First-principles data

compound; symmetry; case; method; remark; result
Cu5Sn; C2; -; HSE06 hybrid DFT; -; DOS within ~0.2 eV of EF 0.216 states/eV per atom
HfZrCO; P4/mmm; -; HSE06 hybrid DFT; -; "DOS within ~0.2 eV of EF 0.282 states/eV per atom; Fermi velocity averaged over the Fermi surface 9.439 10⁵ m/s"
VRu2Zn; P4/mmm; uniaxial strain ∥ [110]: -1%; MS-B86bl; -; "DOS within ~0.2 eV of EF 0.666 states/eV per atom; Fermi velocity averaged over the Fermi surface 3.600 10⁵ m/s; elastic strain energy 1.387 meV/atom; uniaxial tensile stress (negative in compression) -3.249 GPa"
YAgGe; P6_3mc; -; MS-PBEl; -; DOS within ~0.2 eV of EF 0.136 states/eV per atom
Zr3TiBi2P2; P3m1; -; DFT (PBEsol); -; "DOS within ~0.2 eV of EF 0.328 states/eV per atom; Voigt–Reuss–Hill shear modulus 65.67 GPa; VRH Young's modulus 165.7 GPa; elastic stiffness c11 174.3 GPa; elastic stiffness c12 76.53 GPa; elastic stiffness c13 89.73 GPa"
VNb2; I4/mmm; in the VW2 lattice; DFT (PBEsol); -; "DOS within ~0.2 eV of EF 1.375 states/eV per atom; Fermi velocity averaged over the Fermi surface 4.439 10⁵ m/s; Drude plasma energy ħω_p averaged over directions 8.236 eV; ab-plane unscreened plasma frequency 8.469 eV; bulk resistivity × MFP, directional mean 4.065 10⁻¹⁶ Ω m²; ρ0λ within the basal plane 3.763 10⁻¹⁶ Ω m²"
La4Mg3Ga; R-3m; -; r2SCAN meta-GGA; -; DOS within ~0.2 eV of EF 1.049 states/eV per atom
BaAs2InS4; I222; in the BaAu2InS4 lattice; HSE06 hybrid DFT; -; DOS within ~0.2 eV of EF 0.213 states/eV per atom
SrNiCuAl; R3m; -; r2SCAN-L; -; "DOS within ~0.2 eV of EF 0.552 states/eV per atom; Fermi velocity averaged over the Fermi surface 5.515 10⁵ m/s"
RbIr2As2; I4/mmm; -; AM05; -; DOS within ~0.2 eV of EF 0.281 states/eV per atom
ZrCu2Ga; Fm-3m; -; r2SCAN+SOC; -; "DOS within ~0.2 eV of EF 0.281 states/eV per atom; Fermi velocity averaged over the Fermi surface 7.934 10⁵ m/s"
AlPd3; Pm-3m; -; HISS; -; "DOS within ~0.2 eV of EF 0.462 states/eV per atom; Fermi velocity averaged over the Fermi surface 5.114 10⁵ m/s"
Au2Ag3; I4/mmm; P = 3 GPa; DFT (PBEsol); -; DOS within ~0.2 eV of EF 0.276 states/eV per atom
MoVSe4; P-6m2; in the MoVS4 lattice; r2SCAN+rVV10; -; "DOS within ~0.2 eV of EF 0.123 states/eV per atom; electron spin polarization in an energy window around EF -38.03 %; largest on-site spin moment 0.948 Bohr magnetons"
CrGe; P2_13; (001) plane strained biaxially by +1.5%; DFT-LDA; -; "DOS within ~0.2 eV of EF 0.934 states/eV per atom; electron spin polarization in an energy window around EF 33.65 %; largest on-site spin moment 0.865 Bohr magnetons; elastic strain energy 6.093 meV/atom; avg. in-plane stress (+ = tension) 5.029 GPa"
IrIn2; C2/m; -; vdW-DF2; -; DOS within ~0.2 eV of EF 0.531 states/eV per atom
MoSnSSe3; P3m1; P = 1.5 GPa; DFT-LDA; -; DOS within ~0.2 eV of EF 0.298 states/eV per atom
CrB4; Immm; (001) plane strained biaxially by +0.8%; r2SCAN+rVV10; -; "DOS within ~0.2 eV of EF 0.109 states/eV per atom; elastic strain energy 1.920 meV/atom; avg. in-plane stress (+ = tension) 5.150 GPa"
HfV2S4Se2; P-3m1; -; vdW-DF; -; "DOS within ~0.2 eV of EF 0.417 states/eV per atom; electron spin polarization in an energy window around EF 88.20 %; largest on-site spin moment 1.354 Bohr magnetons"
ZrTi3Si4; Cm; -; vdW-DF-cx; -; DOS within ~0.2 eV of EF 0.382 states/eV per atom
MoPd6Zn; P4/mmm; -; r2SCAN meta-GGA; -; DOS within ~0.2 eV of EF 0.488 states/eV per atom
PtCd5; P-62m; -; v2-sregTM; -; DOS within ~0.2 eV of EF 0.290 states/eV per atom
GeV2C2Sn; P3m1; in the GeSi2C2Sn lattice; r2SCAN-L; -; DOS within ~0.2 eV of EF 0.757 states/eV per atom
TiWSi; P4/nmm; -; HSE06 hybrid DFT; -; DOS within ~0.2 eV of EF 0.564 states/eV per atom
Nb2BP; P6_3/mmc; -; DFT-LDA; -; DOS within ~0.2 eV of EF 0.284 states/eV per atom
RePt8; I4/mmm; -; BEEF-vdW; -; DOS within ~0.2 eV of EF 1.379 states/eV per atom
Ti2Sn; I4/mmm; -; r2SCAN meta-GGA; -; "DOS within ~0.2 eV of EF 1.083 states/eV per atom; Fermi velocity averaged over the Fermi surface 1.882 10⁵ m/s"
VP2; C2/m; uniaxial strain ∥ [001]: +0.8%; r2SCAN meta-GGA; -; "DOS within ~0.2 eV of EF 0.140 states/eV per atom; elastic strain energy 0.882 meV/atom; uniaxial tensile stress (negative in compression) 2.534 GPa"
BaPd2Sn; R-3m; in the BaRh2Sn lattice; SCAN+rVV10; -; "DOS within ~0.2 eV of EF 0.539 states/eV per atom; Fermi velocity averaged over the Fermi surface 6.515 10⁵ m/s"
Hf4AsGaN2; P-6m2; in the Hf4AuGaN2 lattice; HISS+SOC; -; DOS within ~0.2 eV of EF 0.305 states/eV per atom
Sr2AlO4; I4/mmm; -; rMS-RPBEl; doubtful: the average over energy may be far from the value at the Fermi level itself, and can even change the other way; DOS within ~0.2 eV of EF 0.996 states/eV per atom
Sc3CuRh2Ga3; P-62m; -; LDA (VWN); -; DOS within ~0.2 eV of EF 0.645 states/eV per atom